Simulation summary

* ScAu4 (I4/m), +1.6% uniaxial strain along [110]: PBEsol electronic density of states near the Fermi level (within about 0.2 eV) 0.274 states/eV per atom, E_strain 1.535 meV atom⁻¹, uniaxial stress (tension positive) 1.805 GPa
* HfTiN2 (Pmma), on the lattice of HfMoN2: PBEsol electronic density of states near the Fermi level (within about 0.2 eV) 0.404 states/eV per atom
* BaCuZn2 (R-3m): HSE06 electronic density of states near the Fermi level (within about 0.2 eV) 0.507 states/eV per atom, mean carrier speed at the Fermi energy 6.421 10⁵ m/s
* AlAg2 (I4/mmm): optB88-vdW electronic density of states near the Fermi level (within about 0.2 eV) 0.250 states/eV per atom, mean carrier speed at the Fermi energy 11.16 10⁵ m/s
* AgAuCuZn (Pmmm): HSE06 electronic density of states near the Fermi level (within about 0.2 eV) 0.258 states/eV per atom, mean carrier speed at the Fermi energy 11.03 10⁵ m/s
* gallium sesquiselenide (Ga2Se3) (R-3c): PBEsol electronic density of states near the Fermi level (within about 0.2 eV) 0.079 states/eV per atom
* MgVGe (P4/nmm), at 4 GPa: HSE12s+SOC electronic density of states near the Fermi level (within about 0.2 eV) 0.417 states/eV per atom
* CaMg6Sc (P-6m2): r2SCAN electronic density of states near the Fermi level (within about 0.2 eV) 0.742 states/eV per atom
* osmium(IV) oxide (OsO2) (P42/mnm), +3.6% shear strain between [110] and [001]: r²SCAN+SOC electronic density of states near the Fermi level (within about 0.2 eV) 0.393 states/eV per atom, E_strain 4.807 meV atom⁻¹, shear component of the stress tensor 4.004 GPa
* HfPt2Cu (I4/mmm): PBEsol electronic density of states near the Fermi level (within about 0.2 eV) 0.362 states/eV per atom, mean carrier speed at the Fermi energy 5.901 10⁵ m/s, modulus of rigidity (Hill average) 87.09 GPa, aggregate Young's modulus Y (VRH) 231.2 GPa, C11 283.8 GPa, C12 192.4 GPa
* Ga2Al2N3P (P3m1), +0.8% biaxial strain in the (0001) plane: vdW-DF2 electronic density of states near the Fermi level (within about 0.2 eV) 0.051 states/eV per atom, E_strain 1.454 meV atom⁻¹, average in-plane stress (tensile positive) 2.157 GPa
* AuMgBi (F-43m), at 3 GPa: vdW-DF3-opt1 electronic density of states near the Fermi level (within about 0.2 eV) 0.235 states/eV per atom, mean carrier speed at the Fermi energy 8.713 10⁵ m/s
* SrAuSb (P-6m2), +1.6% uniaxial strain along [11-20], other dimensions held: r²SCAN+SOC electronic density of states near the Fermi level (within about 0.2 eV) 0.083 states/eV per atom
* PdNi2Al (P4/mmm), -1% uniaxial strain along [001]: WC electronic density of states near the Fermi level (within about 0.2 eV) 1.010 states/eV per atom, mean carrier speed at the Fermi energy 2.451 10⁵ m/s, degree of spin polarisation around E_F -22.96 %, largest local magnetic moment (spin contribution) 0.211 μ_B
* Cu2GaZn3 (P-4m2): GAM electronic density of states near the Fermi level (within about 0.2 eV) 0.369 states/eV per atom
* Pd5AlGe (P4/mmm), on the lattice of Pd5SnGe: optB88-vdW electronic density of states near the Fermi level (within about 0.2 eV) 0.346 states/eV per atom
* BaRh2AsP (I4mm): LDA electronic density of states near the Fermi level (within about 0.2 eV) 0.619 states/eV per atom
* Pd6Ge2Si (P-62m), on the lattice of Ni6Ge2Si: PBEsol electronic density of states near the Fermi level (within about 0.2 eV) 0.189 states/eV per atom
* CoAl2 (Fm-3m), on the lattice of PtAl2: r²SCAN+rVV10 electronic density of states near the Fermi level (within about 0.2 eV) 0.703 states/eV per atom, mean carrier speed at the Fermi energy 5.279 10⁵ m/s, largest local magnetic moment (spin contribution) 0.001 μ_B
* PtAl3 (P63/mmc): r²SCAN+rVV10 electronic density of states near the Fermi level (within about 0.2 eV) 0.392 states/eV per atom
* Ta3TiRh4 (I4/mmm): r2SCAN electronic density of states near the Fermi level (within about 0.2 eV) 0.848 states/eV per atom
* Au5Cu4 (I4/mmm): AM05 electronic density of states near the Fermi level (within about 0.2 eV) 0.280 states/eV per atom
* Sc2GeSb (R-3m): HSE06 electronic density of states near the Fermi level (within about 0.2 eV) 0.447 states/eV per atom, mean carrier speed at the Fermi energy 6.029 10⁵ m/s
* ScMnRhPt (F-43m): HSE06 electronic density of states near the Fermi level (within about 0.2 eV) 0.260 states/eV per atom, degree of spin polarisation around E_F 58.56 %, modulus of rigidity (Hill average) 41.64 GPa, aggregate Young's modulus Y (VRH) 114.6 GPa, C11 171.4 GPa, C12 146.8 GPa